Q: What does PBEsol ΔSCF on r2SCAN+rVV10 geometries give for an N atom (bonded to 2 C and Si, and to Hf of the surface) of intact adsorbed SiMe3(NMe2) on fluorinated monoclinic HfO$_{2}$(001) surface with 7.6 bridging F atoms per nm² (adsorbed at a surface density of 0.95 × 10¹⁴ per cm²) (remark: not checked against measurements; one of several forms of this termination; the surface is metastable, as it has a lower form)?
A: The E$_{B}$(N 1s) − E$_{B}$(N 1s of N bonded to 2 C and one Si in SiMe3(NMe2) gas) is 0.85 eV.